Computed values

r2SCAN+rVV10 predicts that the (101) surface of Al2GeSe [I-42d] (remark: may be polar) has an E_surf of 1.00 J/m².

r2SCAN gives the (100) Pd5SnP surface [P4/mmm, No. 123] an E_surf of 1.29 J/m².

r2SCAN+rVV10 gives the (11-28) 4H-SnS2 surface [P63mc, No. 186] an E_surf of 0.48 J/m².

r2SCAN predicts that the (210) CoB surface [Pnma, No. 62] (NM calculation) has an E_surf of 2.43 J/m².

r2SCAN+rVV10 predicts that the (001) surface of Ag2HgSiTe4 [I-42m] (remark: may be polar) has an E_surf of 0.87 J/m².

r2SCAN predicts that the (311) Hf3Al3N surface [Fd-3m, No. 227] has an E_surf of 1.96 J/m².

r2SCAN gives the (01-12) CaPtF6 surface [R-3, No. 148] an E_surf of 0.38 J/m².

r2SCAN gives the (100) surface of Sc5Ge2 [C2/c] an E_surf of 1.37 J/m².